## cubic Zr3InB (#221)
HSE06 results
enthalpy of formation: -0.53 eV/atom

## rhombohedral HfSn2S6 (#148)
rVV10 results
enthalpy of formation: -0.83 eV/atom

## tetragonal Ag2ZnSiS4 (#82)
mBEEF results
enthalpy of formation: -0.58 eV/atom

## monoclinic SnTaNbS4O2 (#8)
LDA results
remark: doubtful: it includes the strain energy of another functional's geometry
enthalpy of formation: -1.47 eV/atom

## cubic Na2HgTe (#225)
rMS-RPBEl results
enthalpy of formation: -0.69 eV/atom

## FeNi4 (I4/m)
PBEsol results
enthalpy of formation: -0.04 eV/atom

## RuCu (P4/mmm)
PBEsol results
enthalpy of formation: 0.39 eV/atom

## tetragonal TiV3C2N2 (#139)
PET-MAD-S 1.6 (machine-learned potential) results
enthalpy of formation: -1.06 eV/atom

## triclinic Pd7PtIn4 (#2)
vdW-DF-cx results
remark: doubtful: it includes the strain energy of another functional's geometry
enthalpy of formation: -0.49 eV/atom

## tetragonal Zn2AsBr (#122)
r²SCAN+rVV10 results
enthalpy of formation: -0.56 eV/atom

## monoclinic YHTeSe (#6)
r²SCAN+D3(BJ) results
enthalpy of formation: -1.15 eV/atom

## orthorhombic SrAuZn (#74)
MS-B86bl results
remark: doubtful: it includes the strain energy of another functional's geometry
enthalpy of formation: -0.42 eV/atom

## MgInAlTe4 (I-4)
rev-vdW-DF2 results
enthalpy of formation: -0.54 eV/atom

## CsKHgO2 (I4mm)
SevenNet-l3i5+D3(BJ) (machine-learned potential) results
enthalpy of formation: -1.10 eV/atom

## tetragonal MgSr2Al7 (#115)
r²SCAN+D3(BJ)-ATM results
enthalpy of formation: -0.24 eV/atom

## rhombohedral CaGa4P4S (#160)
PBEsol results
enthalpy of formation: -0.61 eV/atom

## SrCuIn3 (I4mm)
HSE06 results
remark: doubtful: it includes the strain energy of another functional's geometry
enthalpy of formation: -0.35 eV/atom

## tetragonal HfZrCu (#107)
PBEsol results
enthalpy of formation: -0.15 eV/atom

## monoclinic Ta3NbAs4 (#5)
HSE06 results
enthalpy of formation: -0.77 eV/atom

## tetragonal MgZrPd2 (#123)
HSE06 results
remark: doubtful: it includes the strain energy of another functional's geometry
enthalpy of formation: -0.76 eV/atom

## CdSe (P3221)
r²SCAN+D3(BJ) results
enthalpy of formation: -0.67 eV/atom
experiment: CdSe (P63mc): formation enthalpy = -32.6 kcal/mol (300 K)

## MgPb4Se3S2 (Immm)
PBEsol results
enthalpy of formation: -0.66 eV/atom

## trigonal Zr3SSe5 (#157)
SCAN results
remark: doubtful: it includes the strain energy of another functional's geometry
enthalpy of formation: -1.60 eV/atom

## tetragonal Sc3Ru2Tl (#123)
PBEsol results
enthalpy of formation: -0.53 eV/atom

## tetragonal Mg3Pd2In (#123)
HSE06 results
remark: doubtful: it includes the strain energy of another functional's geometry
enthalpy of formation: -0.64 eV/atom

## orthorhombic Nb3Al5 (#65)
LDA results
remark: doubtful: it includes the strain energy of another functional's geometry
enthalpy of formation: -0.31 eV/atom

## Sn2Ge2STeSe2 (Pm)
r2SCAN results
remark: doubtful: it includes the strain energy of another functional's geometry
enthalpy of formation: -0.28 eV/atom

## orthorhombic WCoRu (#44)
PET-OMat-S (machine-learned potential) results
enthalpy of formation: 0.11 eV/atom

## monoclinic Cd2Si2AsSb3 (#5)
r2SCAN results
enthalpy of formation: -0.03 eV/atom

## YRbO2 (R-3m)
MACE-MPA-0 (machine-learned potential) results
enthalpy of formation: -2.56 eV/atom

## tetragonal Ba4Zn (#87)
AM05 results
remark: doubtful: it includes the strain energy of another functional's geometry
enthalpy of formation: -0.04 eV/atom

## monoclinic Cs2H2SSe (#6)
PBEsol results
enthalpy of formation: -0.77 eV/atom